Simulation summary

Au12CuIn3 [P4/mmm], neutral In-on-Au antisite (site 1 of 5), 32-atom cell by DFT-HSE06 (remark: doubtful) -> near-Fermi-level density of states (DOS, window half-width ≈ 0.4 eV) 0.295 states/eV per atom